At the HSE06+SOC level, electron transport in Ba2NiPtO6 (space group P-3m1) shows a S (300 K, doping 1e+18 cm⁻³) of -676 μV K⁻¹, a S (300 K, doping 1e+19 cm⁻³) of -478 μV K⁻¹, a S (300 K, doping 1e+20 cm⁻³) of -282 μV K⁻¹ and a S (300 K, doping 1e+21 cm⁻³) of -103 μV K⁻¹.
According to HSE06+SOC, electron transport in CdSe (space group R3m) has a S (300 K, doping 1e+18 cm⁻³) of -220 μV K⁻¹ and a S (300 K, doping 1e+19 cm⁻³) of -75 μV K⁻¹.
According to r2SCAN and r2SCAN+rVV10, CaSn2N2 (space group R-3m) has a highest polar longitudinal optical phonon frequency of 573 cm^-1.
At the HSE06+SOC level, electrons in BaAlH5 (space group Pna21) shows a S (600 K, doping 1e+18 cm⁻³) of -719 μV K⁻¹, a S (600 K, doping 1e+19 cm⁻³) of -521 μV K⁻¹, a S (600 K, doping 1e+20 cm⁻³) of -325 μV K⁻¹ and a S (600 K, doping 1e+21 cm⁻³) of -142 μV K⁻¹.
According to r2SCAN+SOC, NiHf2S4 (space group Cm) (remark: The undoped crystal's own electrons and holes change the coefficient by 10 μV/K or more up to 10¹⁸ per cm³ at 300 K, up to 10¹⁹ at 600 K and up to 10²⁰ at 900 K, and the second set's often at heavier doping and lower temperature too. Those values, of which some even have their sign reversed, hang on the gap, and on giving electrons and holes the same relaxation time. r2SCAN usually makes a gap too narrow. HSE06 gives these bands a gap of 0.88 eV) has a relaxation-time-normalized conductivity at 300 K (undoped, third-highest principal value) of 0.0075 ×10¹⁸ per Ω m s, a relaxation-time-normalized conductivity at 600 K (undoped, third-highest principal value) of 0.30 ×10¹⁸ per Ω m s and a relaxation-time-normalized conductivity at 900 K (undoped, third-highest principal value) of 1.3 ×10¹⁸ per Ω m s.
At the r2SCAN+SOC level, monoclinic RhBi2 (remark: The undoped crystal's own electrons and holes change the coefficient by 10 μV/K or more up to 10²⁰ per cm³ at 300 K, up to 10²¹ at 600 K and up to 10²¹ at 900 K, and the second set's often at heavier doping and lower temperature too. Those values, of which some even have their sign reversed, hang on the overlap, and on giving electrons and holes the same relaxation time. HSE06 gives these bands no gap) shows a relaxation-time-normalized electrical conductivity of the undoped crystal at 300 K of 18 ×10¹⁸ per Ω m s, a relaxation-time-normalized electrical conductivity of the undoped crystal at 600 K of 28 ×10¹⁸ per Ω m s and a relaxation-time-normalized electrical conductivity of the undoped crystal at 900 K of 40 ×10¹⁸ per Ω m s.
At the HSE06+SOC level, holes in YB4 (space group P4/mbm) shows a S (300 K, doping 1e+18 cm⁻³) of 2 μV K⁻¹, a S (300 K, doping 1e+19 cm⁻³) of 2 μV K⁻¹, a S (300 K, doping 1e+20 cm⁻³) of 2 μV K⁻¹ and a S (300 K, doping 1e+21 cm⁻³) of 2 μV K⁻¹.
At the r2SCAN+rVV10 level, PdGeSeS2 (space group C2/m) (remark: without LO-TO splitting) shows a highest phonon wavenumber at q = 0 (without LO–TO splitting) of 415 cm^-1.